| crystal | symmetry | system | theory | remark | result | experiment |
|---|---|---|---|---|---|---|
| RuCo3 | P-6m2, no. 187 | - | RPA@PBEsol | doubtful: it includes the strain energy of another functional's geometry | enthalpy of formation 0.11 eV per atom | - |
| HfPtCuIn | F-43m, no. 216 | - | r2SCAN | - | a-axis lattice constant 6.469 Å; mass density 13.54 g/cm^3; average nearest-neighbor distance 2.801 Å | - |
| Ta2GaC | P63/mmc, no. 194 | at p = 15 GPa | r2SCAN | - | a-axis lattice constant 3.040 Å; unit-cell edge length c 13.30 Å; mass density 13.84 g/cm^3; average nearest-neighbor distance 2.292 Å; average distance from the Ga site to its 12 nearest neighbors 2.885 Å | Ta2GaC (MAX phase, P63/mmc) at ambient pressure: a = 3.1, c = 13.57 Å; Ta2GaC (P63/mmc) at ambient pressure: density = 13.05 g/cm³ (theoretical density from lattice parameters) |
| Al2B6N5P3 | P3m1, no. 156 | ε = +2% along [1-100], all other strain components zero | r2SCAN | - | strong-absorption onset (α = 10 μm⁻¹) 3.720 eV; reflectivity R(λ = 589 nm) 21.33 %; refractive index n (λ = 589 nm) 2.716; imaginary part of the refractive index at 589 nm 0.021; refractive index n (λ = 193 nm) 3.136; imaginary part of the refractive index at 193 nm 1.414 | - |
| BaSb2O6 | C2/c | - | rSCAN | - | computed lowest direct band-gap energy E_dir 3.088 eV | - |
| Bi5As4Te | Immm, no. 71 | - | SCAN | doubtful: it includes the strain energy of another functional's geometry | enthalpy of formation 0.07 eV per atom | - |
| Rh3Au | Cmmm | - | WC | doubtful: it includes the strain energy of another functional's geometry | enthalpy of formation 0.19 eV per atom | - |
| RuGaCl6 | R-3, no. 148 | -3% equibiaxial strain in (0001) | PBEsol | - | V/N 19.4 Å^3/atom | - |
| NiNb2O6 (nickel niobate) | P42/mnm, no. 136 | - | HSE06 | - | mass density 5.597 g/cm^3; average nearest-neighbor distance 1.977 Å; a-axis lattice constant 4.724 Å; unit-cell edge length c 9.055 Å | - |
| Cs3InF6 | Fm-3m | - | HSE06 | - | enthalpy of formation -2.82 eV per atom | - |
| Ba2CoNiSb2 | P-6m2, no. 187 | - | GAM | - | total magnetic moment per atom 0.35 μB per atom | - |
| Na2Li2CaBi2 | R-3m, no. 166 | - | PET-MAD-S 1.6 (machine-learned potential) | - | bulk elastic modulus 25 GPa | - |
| C8H4P2 | P21/c, no. 14 | - | rVV10 | doubtful: it relaxed to a cell whose proportions differ from the given one's by over 8% | hole effective mass mh* harmonically averaged over directions 1.373 mₑ | - |
| PbGe2SSe2 | Imm2, no. 44 | at p = 2 GPa | PBEsol | - | reflectivity R(λ = 589 nm) 62.04 %; refractive index n (λ = 589 nm) 5.696; imaginary part of the refractive index at 589 nm 3.896; refractive index n (λ = 193 nm) 1.147; imaginary part of the refractive index at 193 nm 1.705 | - |
| Sr2AuGa | R3m, no. 160 | - | PET-OMat-S (machine-learned potential) | without LO-TO splitting | ω_max(Γ) 162 1/cm | - |
| CsTlHg2Sb2 | P-3m1 | - | MACE-MPA-0 (machine-learned potential) | - | V/N 37.4 Å^3/atom | - |
| SrPt2GaAl | I-4m2, no. 119 | - | MACE-MPA-0 (machine-learned potential) | - | Hill shear modulus 26.28 GPa; isotropic Young's modulus in the Voigt–Reuss–Hill (VRH) scheme 71.15 GPa; c11 109.5 GPa; c12 53.67 GPa; c13 73.44 GPa; c33 116.8 GPa | - |
| Mn2Fe2Co3 | R3m | - | SevenNet-0 (machine-learned potential) | - | V/N 11.0 Å^3/atom | - |
| Cu2Si2PBi3 | C2, no. 5 | - | PET-MAD-S 1.6 (machine-learned potential) | - | enthalpy of formation 0.20 eV per atom | - |
| C4H4Cl2HgN2 | C2/c, no. 15 | - | LDA | - | enthalpy of formation -0.24 eV per atom | - |
| Hf2V3Os | R-3m, no. 166 | - | PBEsol | doubtful: the average over energy may be far from the value at the Fermi level itself, and can even change the other way | electronic density of states near the Fermi level (within about 0.2 eV) 0.927 states/eV per atom | - |
| Mo2CuAl2Ga | I4/mmm, no. 139 | - | PBEsol | - | V/N 14.7 Å^3/atom | - |
| MnGa2 | P4/mmm | - | r²SCAN+SOC | - | electronic density of states near the Fermi level (within about 0.2 eV) 0.399 states/eV per atom; largest on-site spin moment 2.508 Bohr magnetons; maximum magnitude of the site-projected orbital moment 0.002 Bohr magnetons | - |
| ordered InP0.4Sb0.6 | Immm, no. 71 | - | SevenNet-0 (machine-learned potential) | - | enthalpy of formation 0.01 eV per atom | - |
| NbW2Ge2Si4 | Fmm2, no. 42 | under uniaxial strain of -2.25% in the [010] direction | r2SCAN | - | electronic density of states near the Fermi level (within about 0.2 eV) 0.269 states/eV per atom; strain energy 10.50 meV per atom; uniaxial stress σ (positive in tension) -10.78 GPa | - |
| KHgN3O6 | R3, no. 146 | - | PBEsol | - | lowest zone-center optical phonon frequency (negative if imaginary) 62.73 1/cm; average electronic part of the relative permittivity 3.665; n∞ (orientational average) 1.914; ne − no -0.035 | - |
| RuTi2O6 | P312, no. 149 | +1.5% biaxial (0001) strain at constant perpendicular cell length | mBEEF | - | electronic density of states near the Fermi level (within about 0.2 eV) 0.314 states/eV per atom; spin polarization around the Fermi energy -99.65 %; largest on-site spin moment 1.379 Bohr magnetons | - |
| Ge2As2Te5 | P-3m1, no. 164 | under uniaxial strain of +1% in the [0001] direction | r²SCAN+rVV10 | - | average strain perpendicular to the loading direction -0.174 % | - |
| Ir3Sn7 | Im-3m, no. 229 | - | r2SCAN | - | enthalpy of formation -0.26 eV per atom | - |
| HfPdMn | I4mm | - | LDA | not the ground state; doubtful: it includes the strain energy of another functional's geometry | enthalpy of formation -0.13 eV per atom | - |
| C6H8N2O2 | P21/c, no. 14 | at p = 1.5 GPa | r²SCAN+D3(BJ) | - | computed lowest direct band-gap energy E_dir 2.415 eV | - |
| naphthalene (C10H8) | - | at p = 1 GPa | r²SCAN+rVV10 | - | hole effective mass mh* harmonically averaged over directions 1.890 mₑ | - |